DFT results

With r2SCAN+rVV10, we obtain for a surface O atom (bonded to 2 H and Hf; donating an H bond to O, donating an H bond to S; 0.3 Å above the adsorbate-free surface's top heavy atom) beside reacted SOCl2 (split into ClO2S (with O from the slab, on Hf) and Cl (on Hf)) on amorphous HfO2 with a surface OH density of 6.7 nm⁻² (coverage 0.84 × 10¹⁴ cm⁻²) (remark: one small patch, and a learned potential made the glass; other products may be lower) a shortest O–H bond length of 0.97 Å, a longest O–H bond length of 1.00 Å, a r(O-Hf) of 2.22 Å, a d(H···O) of the donated H-bond of 1.55 Å and a d(H···S) of the donated H-bond of 2.64 Å.